the aqueous cleavage of the Si-O bond of SiF3-OSi(OH)3 (a cluster model of SiO2) by F⁻, 3 further explicit waters, etchant at 1 mol/L, an alternative to the lowest path found, associative path
functional: ωB97M-V/SMD//B3LYP-D4
remark: this method missed its lab check; rough, as a constrained structure stands in for a saddle
effective activation Gibbs energy at 25 °C (maximum rise above the lowest preceding minimum, reactants included): 51.9 kJ mol⁻¹

hydrolysis of the Si–O bond of Si(CH$_3$)$_2$F-OSiH$_3$ (a low-k organosilicate cluster model) in aqueous solution, associative mechanism, in pure water, 3 extra water molecules treated explicitly
functional: ωB97M-V/C-PCM//B3LYP-D4
remark: this method missed its lab check; a lower path may exist
effective activation Gibbs energy at 25 °C (maximum rise above the lowest preceding minimum, reactants included): 116.6 kJ mol⁻¹
decadic logarithm of the Eyring–Polanyi rate per bond in s⁻¹ at 25 °C in neat water: -7.6

the aqueous cleavage of the Ga-O bond of Ga(OH)2(H2O)-OGa(OH)2(H2O) (a cluster model of Ga2O3) by F⁻, 3 further explicit waters, etchant at 1 mol/L, a path on which the metal first binds the new group
functional: PBE0-D3(BJ)/SMD//B3LYP-D4
remark: this method missed its lab check; the metal has fewer neighbors than in many solids, so may react far more easily than its film; the metal may hold too few waters; ωB97M-V's barriers on metals are below measured ones; forms with a further bridge, which can be much lower, were left out
effective activation Gibbs energy at 25 °C (maximum rise above the lowest preceding minimum, reactants included): 34.7 kJ mol⁻¹
log10 k (Eyring, per bond, k in s⁻¹, 25 °C, 1 M etchant): 6.7

aqueous Si-Ge oxidation by CH3CO3H (SiGe cluster model: SiH(GeH$_3$)$_2$-GeH$_3$), 3 extra explicit H2O, [etchant] = 1 M, one-step oxidation, not the lowest path found
functional: ωB97M-V/C-PCM//B3LYP-D4
remark: this method missed its lab check; ωB97M-V's barriers for Ge and SiGe are far above those from measured etch rates
effective activation Gibbs energy at 25 °C (maximum rise above the lowest preceding minimum, reactants included): 145.7 kJ mol⁻¹

oxidation of the Si-Si bond in the silicon cluster model Si(SiH$_3$)$_2$(OH)-SiH$_3$ by H$_2$O$_2$ in aqueous solution, explicit solvation by 2 extra waters, 1 molar etchant, oxidation in more than one elementary step
functional: LC-ωPBE-D3(BJ)/SMD//B3LYP-D4
remark: this method missed its lab check
effective activation Gibbs energy at 25 °C (maximum rise above the lowest preceding minimum, reactants included): 126.9 kJ mol⁻¹
log10 k (Eyring, per bond, k in s⁻¹, 25 °C, 1 M etchant): -9.4

V–O bond scission in VO(OH)$_2$-OVO(OH)$_2$, a molecular model of V$_2$O$_5$, via acidic hydrolysis with H$_3$O⁺ in water, 3 extra explicit H2O, [etchant] = 1 M, hydrolysis pathway
functional: PBE0-D3(BJ)/SMD//B3LYP-D4
remark: this method missed its lab check; probably too high, as the hydronium must stay beside the bond; the metal has fewer neighbors than in many solids, so may react far more easily than its film; the metal may hold too few waters; ωB97M-V's barriers on metals are below measured ones; forms with a further bridge, which can be much lower, were left out
effective activation Gibbs energy at 25 °C (maximum rise above the lowest preceding minimum, reactants included): 72.2 kJ mol⁻¹
log10 k (Eyring, per bond, k in s⁻¹, 25 °C, 1 M etchant): 0.1

the aqueous cleavage of the Si-O bond of Si(OH)3-OTi(OH)3 (a cluster model of a silicate of Ti) by HF2⁻, 3 further explicit waters, etchant at 1 mol/L, associative path
functional: ωB97M-V/C-PCM//B3LYP-D4
remark: this method missed its lab check; the metal has fewer neighbors than in many solids, so may react far more easily than its film; the metal may hold too few waters; forms with a further bridge, which can be much lower, were left out
effective activation Gibbs energy at 25 °C (maximum rise above the lowest preceding minimum, reactants included): 49.7 kJ mol⁻¹
log10 k (Eyring, per bond, k in s⁻¹, 25 °C, 1 M etchant): 4.1

Si-N acid hydrolysis step in wet etching of H-rich nitride or polysilazane by aqueous H$_3$O⁺ (cluster model SiH(NH$_2$)$_2$-NHSiH$_3$), extra explicit waters: 3, etchant: 1 M, mechanism: associative, path: alternative to the lowest found
functional: PBE0-D3(BJ)/SMD//B3LYP-D4
remark: this method missed its lab check; ωB97M-V's Si-N barriers are far below those from measured etch rates
effective activation Gibbs energy at 25 °C (maximum rise above the lowest preceding minimum, reactants included): 65.5 kJ mol⁻¹

wet-chemical oxidation of the Ge-H bond in GeH(GeH$_3$)$_2$-H (cluster model for Ge) with an aqueous H$_2$SO$_5$ solution, extra explicit H2O: 3, etchant: 1 M and preassociated, oxidation: single-step
functional: LC-ωPBE-D3(BJ)/SMD//B3LYP-D4
remark: this method missed its lab check; B3LYP-D4 and ωB97M-V disagree, so the saddle may be misplaced; ωB97M-V's barriers for Ge and SiGe are far above those from measured etch rates
effective activation Gibbs energy at 25 °C (maximum rise above the lowest preceding minimum, reactants included): 135.6 kJ mol⁻¹
common logarithm of the transition-state theory (TST) rate per bond per second with 1 molar pre-associated etchant at 25 °C: -11.0

aqueous-phase reaction of HF$_2$⁻ with GeH$_2$F-GeH$_3$ (Ge cluster model) that breaks the Ge-Ge bond, 3 extra explicit H2O, [etchant] = 1 M, associative pathway
functional: LC-ωPBE-D3(BJ)/SMD//B3LYP-D4
remark: this method missed its lab check; ωB97M-V's barriers for Ge and SiGe are far above those from measured etch rates
effective activation Gibbs energy at 25 °C (maximum rise above the lowest preceding minimum, reactants included): 151.2 kJ mol⁻¹
log10 k (Eyring, per bond, k in s⁻¹, 25 °C, 1 M etchant): -13.7

aqueous cleavage of the Sn-O bond of Sn(OH)3-OSn(OH)2CH3 (a cluster model of a tin-oxo resist) by HF with H3O⁺, route starting with metal binding of the new group, in 1 M pre-associated etchant with 3 extra explicit solvent waters
functional: r²SCAN-D4/SMD//B3LYP-D4
remark: this method missed its lab check; the metal has fewer neighbors than in many solids, so may react far more easily than its film; the metal may hold too few waters; ωB97M-V's barriers on metals are below measured ones; forms with a further bridge, which can be much lower, were left out
effective activation Gibbs energy at 25 °C (maximum rise above the lowest preceding minimum, reactants included): 46.5 kJ mol⁻¹
common logarithm of the transition-state theory (TST) rate per bond per second with 1 molar pre-associated etchant at 25 °C: 4.6

aqueous cleavage of the Si-P bond of SiH2(OH)-PH2 (a cluster model of phosphorus-doped silicon) by water, extra explicit H2O: 3, medium: pure water, mechanism: direct with no adduct, not the lowest path found
functional: r²SCAN-D4/SMD//B3LYP-D4
remark: this method missed its lab check; rough, as a constrained structure stands in for a saddle
effective activation Gibbs energy at 25 °C (maximum rise above the lowest preceding minimum, reactants included): 87.0 kJ mol⁻¹

aqueous Si-O scission with the HF/H$_3$O⁺ pair as the etchant (Si(OSiH$_3$)$_2$F-OSiH$_3$ cluster for SiO$_2$), 1 M pre-complexed etchant, +3 explicit H2O, associative route
functional: r²SCAN-D4/SMD//B3LYP-D4
remark: this method missed its lab check
effective activation Gibbs energy at 25 °C (maximum rise above the lowest preceding minimum, reactants included): 65.7 kJ mol⁻¹
common logarithm of the transition-state theory (TST) rate per bond per second with 1 molar pre-associated etchant at 25 °C: 1.3

Si–N bond-breaking reaction between OH⁻ and a cluster mimicking silicon nitride (Si(NHSiH$_3$)$_2$(OH)-NHSiH$_3$) under aqueous conditions, extra explicit waters: 3, etchant: 1 M, mechanism: associative, path: alternative to the lowest found
functional: ωB97M-V/C-PCM//B3LYP-D4
remark: this method missed its lab check; ωB97M-V's Si-N barriers are far below those from measured etch rates
effective activation Gibbs energy at 25 °C (maximum rise above the lowest preceding minimum, reactants included): 59.2 kJ mol⁻¹

the aqueous cleavage of the Si-O bond of Si(OSiH3)(OH)2-OSiH3 (a cluster model of SiO2) by water (helped by H3PO4), 3 further explicit waters, etchant at 1 mol/L, an alternative to the lowest path found, associative path
functional: LC-ωPBE-D3(BJ)/SMD//B3LYP-D4
remark: this method missed its lab check
effective activation Gibbs energy at 25 °C (maximum rise above the lowest preceding minimum, reactants included): 84.0 kJ mol⁻¹

aqueous cleavage of the Si-Ge bond of Si(OSiH3)2(GeH3)-GeH3 (a cluster model of SiGe under its native oxide) by HF, 3 extra explicit H2O, [etchant] = 1 M, associative pathway
functional: ωB97M-V/C-PCM//B3LYP-D4
remark: this method missed its lab check; ωB97M-V's barriers for Ge and SiGe are far above those from measured etch rates
effective activation Gibbs energy at 25 °C (maximum rise above the lowest preceding minimum, reactants included): 85.8 kJ mol⁻¹
log10 k (Eyring, per bond, k in s⁻¹, 25 °C, 1 M etchant): -2.2

HF-mediated splitting of the Y–O bond in the Y(OH)$_2$(H$_2$O)-OSi(OH)$_3$ cluster model of yttrium silicate in aqueous media, 3 extra explicit H2O, [etchant] = 1 M, incoming ligand coordinates to the metal first
functional: LC-ωPBE-D3(BJ)/SMD//B3LYP-D4
remark: this method missed its lab check; the metal has fewer neighbors than in many solids, so may react far more easily than its film; the metal may hold too few waters; ωB97M-V's barriers on metals are below measured ones; forms with a further bridge, which can be much lower, were left out
effective activation Gibbs energy at 25 °C (maximum rise above the lowest preceding minimum, reactants included): 42.9 kJ mol⁻¹
log10 k (Eyring, per bond, k in s⁻¹, 25 °C, 1 M etchant): 5.3

aqueous-phase Ge–Ge cleavage reaction of GeF$_3$-GeH$_3$ (a cluster model for Ge) with HF, 3 extra explicit H2O, [etchant] = 1 M, associative pathway
functional: PBE0-D3(BJ)/SMD//B3LYP-D4
remark: this method missed its lab check; ωB97M-V's barriers for Ge and SiGe are far above those from measured etch rates
effective activation Gibbs energy at 25 °C (maximum rise above the lowest preceding minimum, reactants included): 185.2 kJ mol⁻¹
log10 k (Eyring, per bond, k in s⁻¹, 25 °C, 1 M etchant): -19.6

water-induced Si–C bond rupture facilitated by aqueous NH$_3$ in the organosilicate low-k model compound Si(OSiH$_3$)$_3$-CH$_3$, 3 extra explicit H2O, [etchant] = 1 M, associative pathway
functional: ωB97M-V/C-PCM//B3LYP-D4
remark: this method missed its lab check
effective activation Gibbs energy at 25 °C (maximum rise above the lowest preceding minimum, reactants included): 175.6 kJ mol⁻¹
log10 k (Eyring, per bond, k in s⁻¹, 25 °C, 1 M etchant): -18.0

Si–Ge bond cleavage in Si(GeH$_3$)F$_2$-GeH$_3$ (a cluster model of SiGe) by OH⁻ in aqueous solution, extra explicit waters: 3, etchant: 1 M, mechanism: associative, path: alternative to the lowest found
functional: ωB97M-V/SMD//B3LYP-D4
remark: this method missed its lab check; rough, as a constrained structure stands in for a saddle; ωB97M-V's barriers for Ge and SiGe are far above those from measured etch rates
effective activation Gibbs energy at 25 °C (maximum rise above the lowest preceding minimum, reactants included): 42.5 kJ mol⁻¹

Si–O bond cleavage in the silicon oxynitride cluster model Si(NH$_2$)(OH)$_2$-OSiH$_3$ by HF$_2$⁻ in aqueous solution, extra explicit waters: 3, etchant: 1 M, mechanism: associative, path: alternative to the lowest found
functional: PBE0-D3(BJ)/SMD//B3LYP-D4
remark: this method missed its lab check
effective activation Gibbs energy at 25 °C (maximum rise above the lowest preceding minimum, reactants included): 71.4 kJ mol⁻¹

cleavage of the Si–H bond in the Si(GeH$_3$)$_2$(SiH$_3$)–H cluster model of SiGe by OH⁻ in aqueous solution, extra explicit waters: 3, etchant: 1 M, mechanism: associative, path: alternative to the lowest found
functional: ωB97M-V/C-PCM//B3LYP-D4
remark: this method missed its lab check
effective activation Gibbs energy at 25 °C (maximum rise above the lowest preceding minimum, reactants included): 70.7 kJ mol⁻¹

Si-O bond-breaking step in wet etching of SiO$_2$ (modeled by the Si(OH)$_3$-OSiH$_3$ cluster) by liquid water, associative mechanism, in pure water, 6 extra water molecules treated explicitly
functional: LC-ωPBE-D3(BJ)/SMD//B3LYP-D4
remark: this method missed its lab check
effective activation Gibbs energy at 25 °C (maximum rise above the lowest preceding minimum, reactants included): 77.3 kJ mol⁻¹
decadic logarithm of the Eyring–Polanyi rate per bond in s⁻¹ at 25 °C in neat water: -0.7

breaking of the silicon–silicon bond in Si(SiH$_3$)(OH)$_2$-SiH$_3$ (a molecular model of silicon) by HF together with HCl in water, 1 M pre-complexed etchant, +3 explicit H2O, associative route
functional: LC-ωPBE-D3(BJ)/SMD//B3LYP-D4
remark: this method missed its lab check
effective activation Gibbs energy at 25 °C (maximum rise above the lowest preceding minimum, reactants included): 107.9 kJ mol⁻¹
common logarithm of the transition-state theory (TST) rate per bond per second with 1 molar pre-associated etchant at 25 °C: -6.1

reaction in which ClO⁻ in water oxidizes the silicon–silicon bond of the Si model cluster SiH(SiH$_3$)$_2$-SiH$_3$, 3 additional explicit water molecules, 1 M etchant, single-step oxidation
functional: ωB97M-V/C-PCM//B3LYP-D4
remark: this method missed its lab check
effective activation Gibbs energy at 25 °C (maximum rise above the lowest preceding minimum, reactants included): 57.0 kJ mol⁻¹
log10 k (Eyring, per bond, k in s⁻¹, 25 °C, 1 M etchant): 2.8

the aqueous cleavage of the Hf-O bond of Hf(OH)3-OSi(OH)3 (a cluster model of a silicate of Hf) by acid hydrolysis with H3O⁺, 3 further explicit waters, etchant at 1 mol/L, hydrolysis
functional: ωB97M-V/C-PCM//B3LYP-D4
remark: this method missed its lab check; the metal has fewer neighbors than in many solids, so may react far more easily than its film; the metal may hold too few waters; ωB97M-V's barriers on metals are below measured ones; forms with a further bridge, which can be much lower, were left out
effective activation Gibbs energy at 25 °C (maximum rise above the lowest preceding minimum, reactants included): 86.5 kJ mol⁻¹
log10 k (Eyring, per bond, k in s⁻¹, 25 °C, 1 M etchant): -2.4

Ge-Si bond breaking by F⁻(aq) in SiGe modeled as a Ge(OH)$_2$F-SiH$_3$ cluster, 3 extra explicit H2O, [etchant] = 1 M, associative pathway
functional: ωB97M-V/C-PCM//B3LYP-D4
remark: this method missed its lab check; B3LYP-D4 and ωB97M-V disagree, so the saddle may be misplaced; ωB97M-V's barriers for Ge and SiGe are far above those from measured etch rates
effective activation Gibbs energy at 25 °C (maximum rise above the lowest preceding minimum, reactants included): 149.4 kJ mol⁻¹
log10 k (Eyring, per bond, k in s⁻¹, 25 °C, 1 M etchant): -13.4

cleavage of the Ga–Sb bond by HBr in water for the Ga(OH)$_2$(H$_2$O)-SbH$_2$ cluster model of GaSb, 3 extra explicit H2O, [preassociated etchant] = 1 M, direct route, no adduct
functional: PBE0-D3(BJ)/SMD//B3LYP-D4
remark: this method missed its lab check; a lower path may exist; the metal has fewer neighbors than in many solids, so may react far more easily than its film; the metal may hold too few waters; ωB97M-V's barriers on metals are below measured ones
effective activation Gibbs energy at 25 °C (maximum rise above the lowest preceding minimum, reactants included): 78.6 kJ mol⁻¹
common logarithm of the transition-state theory (TST) rate per bond per second with 1 molar pre-associated etchant at 25 °C: -1.0

rupture of the Si–Si bond in SiH$_2$(SiH$_3$)-SiH$_3$ (a cluster representing silicon) by hydrolysis in aqueous medium with NH$_3$ as promoter, 3 extra explicit H2O, [etchant] = 1 M, associative pathway
functional: PBE0-D3(BJ)/SMD//B3LYP-D4
remark: this method missed its lab check
effective activation Gibbs energy at 25 °C (maximum rise above the lowest preceding minimum, reactants included): 81.7 kJ mol⁻¹
log10 k (Eyring, per bond, k in s⁻¹, 25 °C, 1 M etchant): -1.5

the aqueous cleavage of the Al-O bond of AlF2(H2O)-OAl(OH)2(H2O) (a cluster model of Al2O3) by HF2⁻, 3 further explicit waters, etchant at 1 mol/L, a path on which the metal first binds the new group
functional: LC-ωPBE-D3(BJ)/SMD//B3LYP-D4
remark: this method missed its lab check; the metal has fewer neighbors than in many solids, so may react far more easily than its film; the metal may hold too few waters; ωB97M-V's barriers on metals are below measured ones; forms with a further bridge, which can be much lower, were left out
effective activation Gibbs energy at 25 °C (maximum rise above the lowest preceding minimum, reactants included): 31.0 kJ mol⁻¹
log10 k (Eyring, per bond, k in s⁻¹, 25 °C, 1 M etchant): 7.4

aqueous cleavage of the Si-Br bond of Si(SiH3)3-Br (a cluster model of silicon after a halogen's etch) by water (helped by F⁻), 3 additional explicit water molecules, 1 M etchant, direct pathway without an adduct, not the lowest path found
functional: LC-ωPBE-D3(BJ)/SMD//B3LYP-D4
remark: this method missed its lab check; rough, as a constrained structure stands in for a saddle
effective activation Gibbs energy at 25 °C (maximum rise above the lowest preceding minimum, reactants included): 32.6 kJ mol⁻¹

hydrolysis of the Si–N bond in the silicon nitride cluster model Si(OH)3-NHSi(OH)3 by water in aqueous solution, neat H₂O, 3 added explicit H₂O, associative route other than the lowest-lying one located
functional: ωB97M-V/C-PCM//B3LYP-D4
remark: this method missed its lab check; ωB97M-V's Si-N barriers are far below those from measured etch rates
effective activation Gibbs energy at 25 °C (maximum rise above the lowest preceding minimum, reactants included): 88.0 kJ mol⁻¹